monoclinic HfO2 [P21/c], Lu on Hf's site next to Zr on Hf's site, charge 0, spin 1/2, about C1 symmetry, nucleus: Hf with 7 O at 2.04 to 2.21 Å, 2.21 Å from the atom with the most spin
functional: HSE06
Voronoi spin population of the atom: -0.012 electrons
PAW-sphere p spin population of the atom: -0.001 electrons
atomic d spin population ρd (PAW sphere): -0.012 electrons

zinc-blende SiC, Ag(Si) defect, 3C polytype, charge -1, spin 1, about C3v symmetry, nucleus: Si with 4 C at 1.84 to 1.90 Å, 1.84 Å from the atom with the most spin, mean of 6 alike
functional: DD-PBE0 on HSE06 geometries
Voronoi spin population of the atom: 0.015 electrons